Simulation summary

We ran Boltzmann equation in r²SCAN, with K's mass set to 133 on K2MnSe2 (No. 72) (temperature: 300, mass of: K, mass: 133.0) (remark: without scattering by spins) and found that its r2SCAN lattice thermal conductivity κ_lat in the b direction at 300 K from the Boltzmann transport equation with one element's mass altered is 0.59 W/(m·K) and its κL along c at 300 K (r2SCAN BTE, mass of one atomic species changed) is 1.34 W/(m·K).

When the (11-21) surface of ZrTi2 (No. 191) is calculated with DFT (r2SCAN), the work function Φ is 3.4 eV.

When α-NbO2 (I41/a) is calculated with G0W0@r²SCAN, the G0W0 Fermi surface complexity factor for electrons is 3.1, the G0W0 electron effective mass along the lightest direction is 1.90 mₑ, the G₀W₀ conduction-band effective mass in the heavy-mass direction is 2.86 mₑ, the assured electron complexity factor (G0W0) is 3.1 and the assured G0W0 electron DOS effective mass is 3.98 mₑ.

We ran AMSET without the carriers' screening of phonons (r²SCAN's bands fitted to HSE06's, with spin-orbit coupling) on Sr3AsP2 (No. 189) and found that its AMSET-calculated hole mobility μh at 600 K is 13 cm2/V·s, its AMSET power factor S²σ at optimal hole doping at 600 K is 5.4 μW/(cm K²), its p-type Seebeck coefficient S (10¹⁹ cm⁻³, 600 K, AMSET) is 348 μV/K, its maximum p-type thermoelectric figure of merit at 600 K (assumed κL) is 0.25, its AMSET hole mobility along the second-best axis at 600 K is 10 cm2/V·s and its inverse hole lifetime due to polar phonons in the impurity-free crystal at 600 K is 189.3 per ps.

When the (10-10) surface of LaZn5 (No. 191) is calculated with DFT (r2SCAN), the specific surface energy is 1.1 J/m^2.

When the (130) surface of Sc3SiN (No. 63) is calculated with DFT (r2SCAN), the specific surface energy is 1.3 J/m^2.

When Ca2ZrO4 (No. 55) is calculated with a photodiode's simulation (drift-diffusion, with HSE06's gap and AMSET on r²SCAN's bands) (remark: for evenly absorbed light, since the calculation absorbs none), the photodiode cut-off frequency is 1.52 GHz and the photocurrent density at saturation is 984.3 A/cm².

We ran DFT (r2SCAN) on the (20-21) surface of SrCo2Ga3 (P6/mmm) and found that its work function Φ is 3.4 eV.

We ran strained cells' stresses (r²SCAN+rVV10) on ordered Cd0.5Zn0.5Te0.5Se0.5 (No. 160) and found that its longitudinal modulus CL as entered in AMSET is 78 GPa.

When the (211) surface of chalcopyrite silver aluminium selenide (No. 122) is calculated with r²SCAN+rVV10, the specific surface energy is 0.7 J/m^2.

We ran r²SCAN+rVV10 on Ba4P2O (No. 64) and found that its formation energy per atom is -1.7 eV atom⁻¹.

When the (100) surface of lanthanum gallium garnet (La3Ga5O12) (No. 230) is calculated with DFT (r2SCAN), the specific surface energy is 1.3 J/m^2.